DFT results

Crystal  Case  Theory  Remark  0/-1 trap level above the silicon valence band edge [eV]
C on Si's site with added H near the interface of SiO2 on Si(001) (model 3)  3.6 Å into the Si from interface 1  HSE06  one site in one model; this method missed its lab check  0.85